We ran PET-MAD-S 1.6+D3(BJ) (machine-learned potential) on ordered CdSe0.5S0.5 (P-4m2) and found that its alloy formation enthalpy from the F-43m parent compounds CdS and CdSe is 4.257 meV atom⁻¹.